DFT results

formula, case, theory, remark, ⁷¹Ga quadrupole coupling constant (C_Q) [MHz]
a-InGaZnO4 at a low density of 5.53 g/cm³, "Ga atom (bonded to 4 O at 1.80 to 1.88 Å), sample 2, generated by quenching, no defect introduced", HSE06 on r2SCAN geometries, such values missed their lab check; a learned potential made the glass, -21.1